Q: What does DD-PBE0 give for V_O in a-Ga2O3 (mean over samples) (remark: a learned potential made the glass; not checked against measurements)?
A: The long-range Em from the lowest-energy site in the +2 charge state is 1.81 eV.

Q: What does HISS give for interstitial H in non-crystalline In-Ga oxide of metal ratio In:Ga = 1:5 (180-atom sample no. 6) (remark: a learned potential made the glass; the activation energy is too high, to judge by measurements)?
A: The long-range Em from the lowest-energy site in the +1 charge state is 1.67 eV.

Task: estimate the HISS result for amorphous indium gallium zinc oxide (In:Ga:Zn = 2:3:1 in atomic ratio) with interstitial hydrogen (174-atom sample no. 8) (remark: a learned potential made the glass; the activation energy is too high, to judge by measurements).
Answer: long-range Em from the lowest-energy site in the +1 charge state 1.56 eV

Task: estimate the DD-PBE0 result for interstitial H in non-crystalline In-Zn oxide of metal ratio In:Zn = 1:1 (162-atom sample no. 1) (remark: a learned potential made the glass; the activation energy is too high, to judge by measurements).
Answer: long-range Em from the lowest-energy site in the +1 charge state 1.20 eV

Q: What does HISS give for O-site vacancy in 1:1 In:Ga amorphous oxide (cation atomic ratio) (180-atom sample no. 5) (remark: a learned potential made the glass; not checked against measurements)?
A: The long-range Em from the lowest-energy site in the +2 charge state is 0.96 eV.

Task: estimate the r2SCAN result for interstitial H in non-crystalline In-Zn oxide of metal ratio In:Zn = 5:1 (174-atom sample no. 5) (remark: a learned potential made the glass; the activation energy is too high, to judge by measurements).
Answer: long-range Em from the lowest-energy site in the +1 charge state 1.43 eV

Task: estimate the DD-PBE0 result for amorphous indium gallium zinc oxide (In:Ga:Zn = 3:2:1 in atomic ratio) with interstitial hydrogen (174-atom sample no. 6) (remark: a learned potential made the glass; the activation energy is too high, to judge by measurements).
Answer: long-range Em from the lowest-energy site in the +1 charge state 1.42 eV

Task: estimate the HISS result for amorphous indium gallium zinc oxide (In:Ga:Zn = 4:1:1 in atomic ratio) with interstitial hydrogen (174-atom sample no. 3) (remark: a learned potential made the glass; the activation energy is too high, to judge by measurements).
Answer: long-range Em from the lowest-energy site in the +1 charge state 1.47 eV

Task: estimate the DD-PBE0 result for O-site vacancy in 1:3 In:Zn amorphous oxide (cation atomic ratio) (153-atom sample no. 5) (remark: a learned potential made the glass; not checked against measurements).
Answer: long-range Em from the lowest-energy site in the +2 charge state 1.33 eV

Task: estimate the HISS result for V_O in a-InGaZnO4 (168-atom sample no. 6) (remark: a learned potential made the glass; not checked against measurements; the highest saddle's energy is only estimated).
Answer: long-range Em from the lowest-energy site in the +2 charge state 1.50 eV

Q: What does HSE06 give for V_O defect in amorphous In-Ga-Zn oxide, In/Ga/Zn = 1/1/4 (156-atom sample no. 2) (remark: a learned potential made the glass; not checked against measurements; corrected for the glass's own relaxation)?
A: The long-range Em from the lowest-energy site in the +2 charge state is 1.57 eV.

Q: What does HSE06 give for V_O defect in amorphous In-Ga-Zn oxide, In/Ga/Zn = 5/1/6 (162-atom sample no. 5) (remark: a learned potential made the glass; not checked against measurements)?
A: The long-range Em from the lowest-energy site in the +2 charge state is 1.15 eV.